{"compound": "MnPd2Ga", "space_group": "No. 139", "method": "HSE", "magnetization M [μ_B/atom]": 1.15}
{"compound": "TaVMo2S6Se2", "space_group": "No. 6", "method": "r2SCAN+D3(BJ)", "magnetization M [μ_B/atom]": 0.15}
{"compound": "Fe4CoSi", "space_group": "No. 123", "method": "LDA", "magnetization M [μ_B/atom]": 1.75}
{"compound": "beta-cobalt pyrophosphate (1 1 0)", "system": "10.0 Å thick film", "method": "HSE12", "magnetization M [μ_B/atom]": 0.55}
{"compound": "Ni5Si", "system": "(010) film, around 11 angstroms thick, outermost nickel swapped out for cobalt", "method": "GGA-PBEsol", "magnetization M [μ_B/atom]": 0.47}
{"compound": "Tm2Au2In", "space_group": "P4/mbm", "method": "GGA-PBEsol", "magnetization M [μ_B/atom]": 0.53}
{"compound": "L12 Ni3In (3 1 1)", "system": "6.7 Å thick film", "method": "HISS", "magnetization M [μ_B/atom]": 0.63}
{"compound": "ZrCo3Ni3Si6", "space_group": "No. 35", "method": "LAK", "magnetization M [μ_B/atom]": 0.34}
{"compound": "CoPt2Ni4 (11-20)", "space_group": "No. 160", "system": "6.5 Å thick film", "method": "BEEF-vdW", "magnetization M [μ_B/atom]": 0.80}
{"compound": "TbGa2 (11-20)", "space_group": "No. 191", "system": "8.4 Å thick film", "method": "PBEsol+U+SOC", "magnetization M [μ_B/atom]": 2.08}
{"compound": "FePt2Ni8 (1 0 0)", "space_group": "No. 12", "system": "12.3 Å thick film", "method": "HISS", "remark": "doubtful: the cells may be in different spin or electronic states, so their differences needn't come from the stated change", "magnetization M [μ_B/atom]": 1.00}
{"compound": "Co2PtPd (1 1 0)", "space_group": "No. 123", "system": "5.6 Å thick film", "method": "GGA-PBEsol", "magnetization M [μ_B/atom]": 1.22}